Simulation summary

Q: What does DFT (LDA) give for SeTe₄Zn₅ (space group Imm2)?
A: The enthalpy of formation is -0.3 eV per atom.

Q: What does DFT-PBE give for HgZnSe2 (space group P3m1)?
A: The enthalpy of formation is -0.4 eV per atom.